{"formula": "RhAl", "sg": "Pm-3m", "case": "off-center O on the Rh site", "xc": "LAK + defect scattering theory", "remark": "not checked against measurements", "residual resistivity increase per at.% of defects, dilute limit [μΩ cm per at.%]": 19.7}
{"formula": "Al3Sc", "sg": "Pm-3m", "case": "silver incorporated on the aluminum sublattice", "xc": "r²SCAN + defect scattering theory", "remark": "not checked against measurements", "residual resistivity increase per at.% of defects, dilute limit [μΩ cm per at.%]": 5.89}